Simulation summary

scheelite-type calcium selenate, point defect Cl_O by r²SCAN with HSE06 band edges -> zero phonon line (hole capture at charge 0) 3.03 eV, relaxation energy (hole capture at charge 0) 1.64 eV, mean phonon energy (hole capture at charge 0) 43 meV, lower bound on the Huang Rhys factor (hole capture at charge 0) 37.8, classical barrier to nonradiative capture (hole capture at charge 0) 0.29 eV, emission peak if radiative (hole capture at charge 0) 1.39 eV